Simulation summary

We ran DFT-r2SCAN on SnSi2Ge3 (C2221) and found that its Debye characteristic temperature from elastic data is 389.1 K. When vanadium-site W (site 1 of 2) in CaV3Sb4 (Fmmm) (sublattice concentration 1/12) is calculated with WC (remark: doubtful: it includes the strain energy of another functional's geometry), the substitution energy is 1.2 eV. When the (10-10) face of Co2AlSi2 (P-3m1) (thickness t = 6.7 Å) is calculated with DFT (LDA), the electronic DOS in a window of about ±0.2 eV centered on the Fermi energy is 0.508 states/eV per atom. When neutral Fe on the Al site in Y2Fe3Al (R-3m) (24-atom simulation cell) is calculated with DFT (LDA), the electronic DOS in a window of about ±0.4 eV centered on the Fermi energy is 1.161 states/eV per atom, the spin polarisation near the Fermi level is -38.97 % and the highest spin magnetic moment among all atomic sites is 1.869 Bohr magnetons.